- B-substituted Al0.67Sc0.33N in the layered hexagonal phase, kept flat, with B at 8.33% cation-site occupancy, cell and ions relaxed to zero stress, single Al28Sc16B4N48 SQS cell: HSE06 on r2SCAN+rVV10 geometries (remark: not checked against measurements) energy relative to the wurtzite phase 139.1 meV per formula unit
- amorphous multicomponent oxide with In, Ga and Zn cations in a mole ratio of 1:1:4, In atom (bonded to 6 O at 2.12 to 2.33 Å), no defects, quench #2: HSE06 on r2SCAN geometries (remark: such values missed their lab check, which had only other elements; a learned potential made the glass) quadrupole coupling C_Q of ¹¹⁵In -156 MHz
- amorphous InGaZnO4 (cooled at 270 K/ps), O atom (bonded to 2 In, 1 Ga and 1 Zn; to 2 In and 1 Ga without the defect; 2.97 Å from the defect) at interstitial H (charge -1; as H on metal; nearest metals Ga at 1.5 Å, Zn at 2.5 Å, In at 2.6 Å, Zn at 2.9 Å and In at 3.3 Å): LAK on r2SCAN geometries (remark: such values missed their lab check; a learned potential made the glass; usually not the lowest form at this charge) quadrupole coupling C_Q of ¹⁷O 2.58 MHz
- amorphous Al2O3 with 7.2 OH per nm², reaction O-H* + Hf(NMe2)4 → O-Hf(NMe2)3* + HNMe2 (Hf(NMe2)4 = tetrakis(dimethylamido)hafnium) at a full inhibitor layer of bis(dimethylamino)dimethylsilane (bound by SiMe2(NMe2)2 + H* → SiC4H12N* + C2H7N; 1.8 per nm²), 1.11 nm² cell: optB88-vdW//r2SCAN+rVV10 (remark: not checked against measurements; one patch of a glass that a learned potential made; the slab has a lower form) reaction energy (from the separated reactants to the adsorbed products) -1.30 eV, reaction energy (from the separated reactants to the separated products) -0.92 eV
- surface reaction COH_ads → CO_ads + H_ads on RhAl(110), Al/Rh termination: rev-vdW-DF2 O-H distance in the transition state (breaking bond) 1.27 Å, magnitude of the transition state's imaginary frequency (rigid slab) 1632 cm-1, net Bader charge on the adsorbate in the transition state -0.32 e, zero-point correction to the forward barrier -0.19 eV
- amorphous multicomponent oxide with In, Ga and Zn cations in a mole ratio of 2:1:1, In atom (neighbours O at 2.12, 2.13, 2.17, 2.17 and 2.32 Å; nearest metal Zn at 2.97 Å; 2.09 Å from the defect) with the most spin in its sphere at an O vacancy (charge +1; the missing O was bonded to 3 In and 1 Zn; nearest metals In at 2.1 Å, Zn at 2.2 Å, In at 2.3 Å, In at 2.5 Å and Ga at 3.3 Å): LAK on r2SCAN geometries (remark: a learned potential made the glass; it may ionize in a larger cell; this form is never the stable one in HSE06) net s spin on the atom (in its PAW sphere) 0.055 electrons, net p spin on the atom (in its PAW sphere) 0.039 electrons, net d spin on the atom (in its PAW sphere) 0.007 electrons
- additional Ir atom in F-doped silica glass (SiOF) with 7% F, net charge 0, mean of per-cell minimum-energy sites: r2SCAN (remark: the glass is a bond-switching model) Bader charge of Ir -0.14 e, net spin moment 1 μB
- alpha-NbO2 (I41/a), N on O's site, on the 16f site with 3 Nb neighbours at a mean 2.08 Å: HSE06 (remark: this charge state isn't settled) distance from the N atom to its nearest neighbour, Nb (charge +1) 1.86 Å, displacement of the N atom from the lattice site (charge +1) 0.03 Å, distance from the N atom to its nearest neighbour, Nb (charge 0) 1.90 Å, displacement of the N atom from the lattice site (charge 0) 0.19 Å, distance from the N atom to its nearest neighbour, Nb (charge -1) 1.86 Å, displacement of the N atom from the lattice site (charge -1) 0.05 Å
- CICO/Ru(0001): rev-vdW-DF2 (remark: some starts fell apart, so it may be short-lived) shortest bond from adsorbate O to surface Ru 2.26 Å, O-C bond length within the adsorbate 1.28 Å, C-C bond length within the adsorbate 1.22 Å, C-I bond length within the adsorbate 1.98 Å
- La substituting for Hf in a stack of amorphous HfO2 sandwiched between TiN(001) electrodes, with 5.2 nm⁻² of excess O, distance to the outermost electrode plane 2.9 Å, interface 1, neighbours: 1 N, 7 O, sheet density 8.6×10¹³ cm⁻²: r2SCAN (remark: one site in one model) number of Bader electrons that the electrode gains from the defect -0.38, length of the La atom's shortest bond, to O 2.27 Å, Bader charge of the La atom 2.18 e
- antipolar Pbca phase of Hf0.5Zr0.5O2 with Y and Ta substituted on 3.12% and 3.12% of the cation sites, respectively, cell and ions relaxed to zero stress, single Hf15Zr15YTaO64 SQS cell: LDA (remark: not checked against measurements) shortest edge of the pseudocubic cell 4.972 Å, middle edge of the pseudocubic cell 5.021 Å, longest edge of the pseudocubic cell 5.195 Å
- TiN (100), bare, TiCl4 adsorbed on a full inhibitor layer of acetic acid (bound by AcOH → C2H3O2* + ½ H2; 5.6 per nm²), less one molecule per cell,, supercell area of 1.78 nm²: r2SCAN+rVV10 (remark: not checked against measurements) molecular adsorption energy (negative if bound) -1.93 eV